1. Ta6W5Al in C2/m, neutral Ta vacancy (next to 1 Al, 6 Ta and 7 W), 24-atom cell, from the pure elements: HSE06 hybrid DFT (remark: doubtful: it includes the strain energy of another functional's geometry) defect formation energy 5.32 eV